Calculated properties

Q: What does r²SCAN+rVV10 give for a Cl atom (bonded to Ta of the surface) of adsorbed atomic Cl on uncovered, distorted (100) face of TaN in its cubic phase (0.65 nm⁻² coverage) (remark: the thin slab distorts; the surface is metastable, as it has a lower form)?
A: The Cl(adsorbate)-Ta(surface) bond distance is 2.40 angstrom and the perpendicular height above the outermost heavy atom of the adsorbate-free substrate is 1.9 angstrom.